Calculated properties

ZnLa2BaO5 (No. 140), Zr incorporated on the La sublattice (ZrLa) by r²SCAN with HSE06 band edges (remark: further charges may be stable) => zero-phonon line energy E_ZPL for capture of a hole by the defect with charge 0 3.95 eV, relaxation energy E_rel (hole capture, initial charge 0) 0.89 eV, mean phonon energy ħω for hole capture at q = 0 56 meV, lower bound on the Huang–Rhys factor S for hole capture in charge state 0 15.8, classical hole capture barrier from the configuration coordinate diagram (initial charge 0) 2.62 eV, emission maximum assuming radiative hole capture by a center of charge 0 3.06 eV